Computed values

PBEsol gives Ba1 Pb6 Rh3 (space group Cmcm, No. 63) (r2SCAN-relaxed structure, c < a < b) a ρλ along the a axis at constant λ of 28.7 ×10⁻¹⁶ Ω m², a resistivity–mean free path product for transport along b, constant-λ approximation of 141 ×10⁻¹⁶ Ω m², a resistivity–mean free path product for transport along c, constant-λ approximation of 13.8 ×10⁻¹⁶ Ω m² and a ρ·λ (constant-MFP model, with ρ taken as 3/Tr σ) of 26.3 ×10⁻¹⁶ Ω m².

ωB97M-V//PBE0-D3(BJ) predicts that the gas-phase reaction OsCp2 + H2O → OsCp(OH) + CpH (remark: not checked against measurements; the saddle lies below the separated products; the barrier from the reactants' complex may be much higher) has a Δ‡H (one step, 298 K, from separated reactants) of 226.6 kJ mol⁻¹, a Gibbs free energy of activation at 298 K and 1 bar (one step, relative to separated reactants) of 265 kJ mol⁻¹, a Gibbs free energy of activation at 500 K and 1 bar (one step, relative to separated reactants) of 292 kJ mol⁻¹ and a Gibbs free energy of activation at 700 K and 1 bar (one step, relative to separated reactants) of 319 kJ mol⁻¹.